DFT results

HSE06 hybrid DFT run on LaNb2O6 (C2/m), (010) surface, 8.1 Å film finished: EA = 2.75 eV
HSE12 run on TlCdCrCl₆ (112̄0) surface (P312), film thickness 13.0 Å finished: EA = 4.75 eV
HISS run on In₂MnZr₂S₆ (010) surface (C2/m), film thickness 16.3 Å (remark: not the ground state) finished: EA = 4.06 eV
r2SCAN meta-GGA run on In₂GaAs₃ (110) surface (C222₁), film thickness 17.0 Å finished: EA = 3.84 eV
DFT-LDA run on SrTcO₃, (110) thin film, roughly 10 angstroms thick, using the ordered phase's crystallographic axes finished: EA = 3.55 eV
GAM run on VPt₃S₃Se₅ (Cm), 2D form, 1L (remark: doubtful) finished: EA = 4.96 eV
vdW-DF2 run on Sr₃PbTe₄ (110) surface (P4/mmm), film thickness 16.4 Å finished: EA = 3.48 eV
HSE06 hybrid DFT run on Rb₂TeCl₂Br₄ (101) surface (I4/m), film thickness 12.2 Å finished: EA = 3.48 eV
r2SCAN+rVV10 run on GeSb₂SeTe₃ (Pm), 2D form, 1L (remark: doubtful) finished: EA = 4.95 eV
GAM run on KPF6 (R-3), (11-20) surface, 11.0 Å film finished: EA = 1.67 eV
DFT-LDA run on vanadium ditelluride (R3m), 2D form, 1L finished: EA = 5.23 eV
HSEsol run on Ag₂AlF₅, (010) thin film, approximately 14 Å thick, indexed in the ordered unit cell, with Cl on the outermost F sites finished: EA = 5.71 eV
GGA-PBEsol run on In3Ga2PAs4 (Cm), (010) surface, 6.2 Å film finished: EA = 4.68 eV
HSE06 hybrid DFT run on Rb₂MgCl₂Br₂ (001) surface (I4/mmm), film thickness 8.4 Å finished: EA = 1.25 eV
HISS+SOC run on KAuCl₂ (100) surface (C2/m), film thickness 16.3 Å finished: EA = 2.12 eV
rev-vdW-DF2 run on Na2PtI6 (R-3), sheet, 2 layers finished: EA = 5.14 eV
r2SCAN+D4 run on InGa3N3As (Cm), (010) surface, 3.5 Å film finished: EA = 3.29 eV
GGA-PBEsol run on SrLaAgSTe₂ (010) surface (Cmcm), film thickness 14.4 Å finished: EA = 2.66 eV
HSE06 hybrid DFT run on indium(III) chloride, 2D form finished: EA = 3.77 eV
GGA-PBEsol run on In₂STe₂ (100) surface (Imm2), film thickness 4.4 Å finished: EA = 4.29 eV
HSE06+D3 run on In4Se3S (Pm), sheet, 2 layers (remark: doubtful) finished: EA = 4.23 eV
GGA-PBEsol run on triclinic copper tungstate (110) surface, film thickness 3.4 Å (remark: not the ground state) finished: EA = 6.50 eV
r2SCAN meta-GGA run on SrTiN₂ (100) surface (P4/nmm), film thickness 13.5 Å finished: EA = 2.03 eV
rev-vdW-DF2 run on BiSbSeTe₂ (Cm), 2D form, 2-layer slab (remark: doubtful) finished: EA = 5.29 eV
HISS run on ordered PbSe₀.₅Te₀.₅ (100) surface (Pmn2₁), film thickness 4.5 Å finished: EA = 3.34 eV
GGA-PBEsol run on Tl2CO3 (C2/m), (001) surface, 6.4 Å film finished: EA = 2.41 eV
vdW-DF2 run on HfZr₂SiC₄ (112̄0) surface (P3m1), film thickness 5.2 Å finished: EA = 3.45 eV
HSE06 hybrid DFT run on GdTlSe₂ (112̄0) surface (R3̄m), film thickness 8.3 Å finished: EA = 2.71 eV
r2SCAN+D3(BJ) run on ordered W₀.₂Mo₀.₈Se₂ (Cm), 2D form, 1L finished: EA = 3.93 eV
HSE06 hybrid DFT run on K2Pd2CoS4 (Fmmm), (110) surface, 5.3 Å film finished: EA = 2.65 eV
HSE06 hybrid DFT run on BaSrCdAs₂ (010) surface (Cmc2₁), film thickness 8.7 Å finished: EA = 1.71 eV
HSE06 hybrid DFT run on indium antimonide (100) surface (P4₂/mnm), film thickness 11.9 Å finished: EA = 4.00 eV [lab value: InSb (F-43m): electron affinity = 4.59 eV (300 K)]